{"compound": "MoTe₂", "system": "atomically thin sheet, biaxial in-plane strain ε = +2.4%", "method": "PET-OMat-S (machine-learned potential)", "energy relative to the unstrained cell [meV/atom]": 13.06, "mean in-plane stress, positive in tension [N/m]": 2.273}
{"compound": "4H-Ge", "space_group": "P6₃/mmc", "system": "+1.8% [1-100]/[11-20] shear strain", "method": "GFN1-xTB (tight binding)", "energy relative to the unstrained cell [meV/atom]": 0.792, "shear stress [GPa]": 0.562}